Simulation summary

Q: What does HSE06 give for NiAs-type SnPt in P6_3/mmc (+1.6% biaxial strain parallel to (11-20), zero out-of-plane strain)?
A: The softest optical mode frequency at q = 0 (negative if unstable) is 70.21 cm-1.

Q: What does PET-OMat-S (machine-learned potential) give for Al6Pt4RhIr in I4/mmm?
A: The softest optical mode frequency at q = 0 (negative if unstable) is 42.08 cm-1.

Task: estimate the PET-MAD-S 1.6 (machine-learned potential) result for Nb2Pd in Fmmm (-1% biaxial strain in the (100) plane).
Answer: softest optical mode frequency at q = 0 (negative if unstable) 88.15 cm-1

Q: What does r²SCAN+rVV10 give for Zr2SSeTe2 in P3m1?
A: The softest optical mode frequency at q = 0 (negative if unstable) is 23.86 cm-1.

Task: estimate the PBEsol result for Cu3Hg2Ti in P-3m1.
Answer: softest optical mode frequency at q = 0 (negative if unstable) 56.31 cm-1

Task: estimate the PBEsol result for ordered In0.4Sc0.6N in R3m (at the lattice parameters of Ga2Sc3N5).
Answer: softest optical mode frequency at q = 0 (negative if unstable) 38.10 cm-1, ε∞ (isotropic average) 6.783, n_avg (long-wavelength limit, mean over directions) 2.604 and refractive index difference ne − no 0.048

Q: What does optPBE-vdW give for VW in Fd-3m?
A: The softest optical mode frequency at q = 0 (negative if unstable) is 184.4 cm-1.

Q: What does PET-OMat-S (machine-learned potential) give for Zr7Mo in P4/mmm?
A: The softest optical mode frequency at q = 0 (negative if unstable) is -45.89 cm-1.

Task: estimate the r2SCAN result for Zn2HgCd3Te6 in P3m1 (1.5 GPa).
Answer: softest optical mode frequency at q = 0 (negative if unstable) 15.52 cm-1

Task: estimate the r2SCAN result for Ag2RuSc2 in I4/mmm.
Answer: softest optical mode frequency at q = 0 (negative if unstable) 107.0 cm-1

Task: estimate the PET-MAD-S 1.6 (machine-learned potential) result for copper thiophosphate (Cu3PS4) in P-43m.
Answer: softest optical mode frequency at q = 0 (negative if unstable) 81.64 cm-1

Task: estimate the HSE06+D3(BJ) result for P4O2S2TeSe in Cm.
Answer: softest optical mode frequency at q = 0 (negative if unstable) -435.8 cm-1

Q: What does r2SCAN give for CdBeSSe in R3m?
A: The softest optical mode frequency at q = 0 (negative if unstable) is 77.27 cm-1, the average lattice thermal conductivity at 300 K is 3.759 W/m·K, the κL perpendicular to c at 300 K is 3.259 W/m·K and the average κL at 300 K (isotopically pure) is 3.845 W/m·K.

Q: What does PBEsol give for beryllium oxide (BeO) in P4_2/mnm (uniaxial [100] strain of +1.5%)?
A: The softest optical mode frequency at q = 0 (negative if unstable) is 184.0 cm-1, the ε∞ (isotropic average) is 3.050 and the n_avg (long-wavelength limit, mean over directions) is 1.747.
When unstrained BeO (P63mc) is measured, the electronic permittivity is 3 (optical dielectric constant). When unstrained BeO (hexagonal, P63mc) is measured, the refractive index is 1.719 (293 K).

Q: What does PET-OMat-S (machine-learned potential) give for Ti2NbAlC2 in P63mc?
A: The softest optical mode frequency at q = 0 (negative if unstable) is 67.44 cm-1.

Task: estimate the r2SCAN result for NiCoZr2 in P2_1/m (12 GPa).
Answer: softest optical mode frequency at q = 0 (negative if unstable) 101.4 cm-1